Y2Te2Se, sheet
functional: GGA-PBEsol
ionization potential (IP): 5.73 eV

HfNbTi2O8 (space group Pm), +1.2% shear strain between [100] and [010]
functional: GGA-PBE
max. atomic spin moment m_s: 0.281 μ_B
strain energy E_s: 0.508 meV atom⁻¹
shear stress τ: 1.164 GPa

Al4CuRu (space group #123)
functional: GGA-PBE
atomic volume: 16.8 Å3/atom

ordered Hf0.4Zr0.6Se2 (space group #12)
functional: SevenNet-l3i5 (machine-learned potential)
remark: doubtful: it relaxed to a cell whose proportions differ from the given one's by over 8%
G_H: 30.76 GPa
E_Hill: 82.16 GPa
VRH Poisson's ratio: 0.336
longitudinal acoustic velocity (polycrystalline average): 4.273 km/s
transverse sound velocity v_t of the polycrystalline aggregate: 2.125 km/s
Debye temperature from elastic constants: 249.3 K

A-type Lu2O3 (space group P-3m1), -0.75% biaxial strain in the (0001) plane
functional: PBE+D3
computed band gap: 3.78 eV
observed: unstrained Lu2O3 (cubic, Ia-3): band gap 5.8 eV

PbO, 2D sheet, isotropic in-plane strain of +0.5%
functional: GGA-PBE
remark: without LO-TO splitting
highest phonon wavenumber at q = 0 (without LO–TO splitting): 456 cm^-1

NbTi2SnO8 (space group Imm2)
functional: GGA-PBE
max. atomic spin moment m_s: 0.078 μ_B

PbGa2CaO6 (space group #148), pressurized to 3 GPa
functional: GLLB-SC
remark: doubtful
hole effective mass (harmonic mean over directions): 2.635 mₑ

ordered MnPS1.5Se1.5 (space group #8)
functional: PBE0
net magnetization: 0.00 Bohr magnetons per atom

RuW3 (space group #10)
functional: GGA-PBE
density of states within about 0.2 eV of the Fermi energy: 0.876 states/eV per atom
average electron speed at the Fermi level: 4.401 10⁵ m/s

Ca3MnO4 (space group C2/m), -0.5% biaxial strain in the (010) plane
functional: LDA+U
max. atomic spin moment m_s: 4.574 μ_B
strain energy E_s: 0.526 meV atom⁻¹
average in-plane stress (σ_xx + σ_yy)/2 (tensile > 0): -1.382 GPa

FeCrSTe (space group #156)
functional: GGA-PBEsol
average electron speed at the Fermi level: 1.844 10⁵ m/s
max. atomic spin moment m_s: 2.577 μ_B